Computed values

tetragonal CoFeTi2 (P4/mmm); r²SCAN+SOC; density of states N(E) averaged over approximately EF ± 0.2 eV: 0.511 states/eV per atom; max. atomic spin moment ms: 1.187 Bohr magnetons; largest single-atom μ_orb (magnitude): 0.034 Bohr magnetons
tetragonal SnNi2La2SiAs2 (P4mm); AM05; density of states N(E) averaged over approximately EF ± 0.2 eV: 0.610 states/eV per atom
tetragonal Sc2TeN (P4/mmm); PBEsol; density of states N(E) averaged over approximately EF ± 0.2 eV: 0.362 states/eV per atom; mean Fermi velocity ⟨vF⟩: 6.059 10⁵ m/s; shear modulus (VRH average): 61.97 GPa; VRH Young's modulus: 154.1 GPa; elastic tensor component C11: 191.2 GPa; elastic tensor component C12: 75.64 GPa
tetragonal HfPd2Ge2 (I4/mmm), in the Co2HfGe2 lattice; r²SCAN; density of states N(E) averaged over approximately EF ± 0.2 eV: 0.439 states/eV per atom
orthorhombic Cr2V2NbTa (Imm2); r²SCAN; density of states N(E) averaged over approximately EF ± 0.2 eV: 0.452 states/eV per atom
ZrMnGe (I4/mmm), +2.25% uniaxial strain along [001]; PBEsol; density of states N(E) averaged over approximately EF ± 0.2 eV: 0.732 states/eV per atom; spin polarization around the Fermi energy: 24.07 %; max. atomic spin moment ms: 2.009 Bohr magnetons; MAE per atom (> 0 for easy axis): 0.125 meV per atom; volumetric magnetocrystalline anisotropy Kmc (positive for easy axis, negative for easy plane): 1.251 MJ/m³; mL (most magnetic element): 0.014 Bohr magnetons
LaAu2CdGa2 (P-3m1), -1.5% uniaxial strain along [0001]; PBEsol; density of states N(E) averaged over approximately EF ± 0.2 eV: 0.518 states/eV per atom; stress along the uniaxial loading direction (positive for tension): -1.121 GPa
orthorhombic PdGe; WC; density of states N(E) averaged over approximately EF ± 0.2 eV: 0.254 states/eV per atom
AgFe2SbTe4 (I-42m); PBEsol+SOC (remark: not the ground state); density of states N(E) averaged over approximately EF ± 0.2 eV: 1.068 states/eV per atom; max. atomic spin moment ms: 2.866 Bohr magnetons; largest single-atom μ_orb (magnitude): 0.145 Bohr magnetons
monoclinic Mo5Ta2 (C2/m); r²SCAN; density of states N(E) averaged over approximately EF ± 0.2 eV: 0.465 states/eV per atom
tetragonal Cd2Au2ScY (P4/mmm), biaxial ε∥ = +3%, (110) plane; vdW-DF3-opt1; density of states N(E) averaged over approximately EF ± 0.2 eV: 0.528 states/eV per atom
tetragonal Ga3ZnLa (I-4m2), +3.6% shear, axes [100] and [001]; v2-sregTM; density of states N(E) averaged over approximately EF ± 0.2 eV: 0.252 states/eV per atom